RhSi (rhodium silicide) [Pnma], Sb(Rh) center, rich limits from the elemental reference phases or the onset of spontaneous vacancy formation, neglecting secondary compound phases by optB86b-vdW on r²SCAN geometries (remark: not checked against measurements) -> solution energy of Sb under Rh-rich conditions, relative to bulk Sb 3.90 eV, solution energy of Sb under Si-rich conditions, relative to bulk Sb 2.33 eV
α-Al2O3, C(Al)–Ge(Al) complex, charge 0, C3 symmetry, atom: the defect's C, with 3 O and 1 Al as neighbours by r²SCAN -> maximum eigenvalue of the atom's 3×3 on-site Hessian block (all other atoms frozen) 34.0 eV/Å², middle eigenvalue of the on-site force-constant matrix with all other atoms held fixed 22.7 eV/Å², self-force constant along the softest principal axis with the rest of the lattice frozen 22.5 eV/Å²